Computed values

one-shot HSE06 on r²SCAN+rVV10 orbitals and geometries predicts that a slab model of the monoclinic ZrO₂ (111) surface (P21/c, free-standing, 6 cation layers) (bare slab, 2 La_Zr + 1 V_O per 49 Å² cell, La in the topmost cation layer) (remark: not checked against measurements) has a solution energy (taking up hexagonal La2O3 and giving off monoclinic ZrO2) of -0.789 eV per La.
PBEsol on r²SCAN+rVV10 geometries gives a vacuum-separated Hf₀.₅Zr₀.₅O₂ (111) slab containing 6 cation planes and constructed from the non-centrosymmetric orthorhombic structure (space group Pca2_1) (polar axis c, Hf and Zr in alternate planes, with 1 × (OH⁻ added on the positive face and H⁺ added on the negative face), doped with 2 La for Hf and 1 O vacancy per 45 Å² cell, dopants in the outermost cation layer at the polarization's positive face) (remark: not checked against measurements) a solution energy (taking up hexagonal La2O3 and giving off monoclinic HfO2) of -1.045 eV per La.